DFT results

cubic CoNiCuIn (F-43m) was studied in LDA (remark: doubtful), where its average DOS within approximately ±0.2 eV of the Fermi level equals 1.098 states/eV per atom.
Within PBE+D3(BJ), monoclinic VSn3S8 (P2/m) (under uniaxial strain of -1.6% in the [010] direction) is found to have a distance from S to its farthest first-shell neighbor of 2.604 Å and a mean lateral strain ε_lat of 0.481 %.
Within PET-MAD-S 1.6 (machine-learned potential), Cs2Au2Br5I (Fmm2) is found to have an E_form of -1.14 eV atom⁻¹.
Within rigid-ion Morse (force field), BaSrZr2O6 (R3m) (+2.25% biaxial strain in the (0001) plane, other dimensions held) (remark: doubtful) is found to have a strain energy of 17.90 meV per atom and an avg. in-plane stress (+ = tension) of 8.261 GPa.